First-principles data

- AlPt$_{8}$, (100)-cut slab, about 8 Å thick ({110} on the underlying cubic axes), with Ni for the outermost Pt: GGA-PBEsol magnetization M 0.32 μB per atom
- Co$_{2}$NbNi(0001) surface (#166), 6.2 Å film: PBEsol+DMFT calculated bandgap energy 0.00 eV
- AgP2VS6 (P2/c), sheet, 2 layers: r2SCAN+D3(BJ) (remark: not the ground state) electron affinity 5.87 eV
- Ag$_{4}$CaP$_{2}$(001) surface (#136), 4.1 Å film: r²SCAN electron affinity 3.84 eV
- Sr3CaS2Cl4 (Pm): LDA (VWN) (remark: doubtful: it includes the strain energy of another functional's geometry) excess enthalpy over a mechanical mixture of R$\bar{3}$m Ca$_{2}$SCl$_{2}$ and R$\bar{3}$m Sr$_{2}$SCl$_{2}$ 6.141 meV atom⁻¹
- L12 Pt$_{3}$Sn: HSEsol electronic density of states near the Fermi level (within about 0.4 eV) 0.237 states/eV per atom
- Ga$_{3}$InPSb$_{3}$(010) surface (#1), 8.5 Å film: GGA-PBEsol electron affinity 3.97 eV
- LaZn4 (Cmcm), (110) surface, 15.9 Å film: GGA-PBEsol γ$_{surf}$ 1.09 J/m^2
- MoS$_{3}$TeW (#160), neutral missing S atom (site 3 of 3), 24-atom cell, from the pure elements: rVV10 ΔE$_{f}$ 3.58 eV
- Al$_{3}$GaV$_{8}$ (#71): r²SCAN formation energy -0.23 eV atom⁻¹
- AuBiCs$_{2}$ (#63): B1WC calculated widest band gap in the vicinity of the Fermi level 1.599 eV, calculated E$_{gap}$ (HOMO-LUMO) 1.599 eV
- Ag$_{2}$In(001) surface (#62), 13.2 Å film: optPBE-vdW electronic density of states near the Fermi level (within about 0.2 eV) 0.378 states/eV per atom
- Al$_{2}$Cu$_{2}$HfPd$_{2}$Zr (#115), Zn on the Al site (site 1 of 2), 1 in 8: GGA-PBEsol electronic density of states near the Fermi level (within about 0.4 eV) 0.447 states/eV per atom
- La2PdAl6 (P-3m1), (10-10) surface, 21.0 Å film: GGA-PBEsol electronic density of states near the Fermi level (within about 0.2 eV) 0.589 states/eV per atom
- N$_{4}$NbTi$_{3}$ (#221), vanadium on the Nb site, 1 in 4: r²SCAN cell parameter a 4.264 angstrom, mean dopant-site bond length (CN = 6) 2.090 angstrom, relative change in volume per atom -1.467 %
- AsB$_{8}$N$_{3}$P$_{4}$ (#25), Zn on the B site (site 1 of 6), 6.25% Zn: r²SCAN cell parameter a 3.023 angstrom, lattice constant b 6.185 angstrom, lattice parameter c 8.553 angstrom, mean dopant-site bond length (CN = 2) 1.926 angstrom, relative change in volume per atom 3.921 %